{"compound": "O-deficient site (V_O) with 2 H added, close to the monoclinic HfO2(001)/a-SiO2 interface", "system": "interface 1, 1.5 Å deep in the monoclinic HfO2", "method": "DFT-HSE06", "remark": "one site in one model; not checked against measurements", "binding energy (positive if bound) relative to 2 separate atoms of interstitial H 4.7 Å into the monoclinic HfO2 (Fermi level at mid-gap of monoclinic HfO2) [eV]": 1.97, "binding energy (positive if bound) relative to 2 separate atoms of interstitial H 4.7 Å into the monoclinic HfO2 (Fermi level at the CBM of monoclinic HfO2) [eV]": 1.40}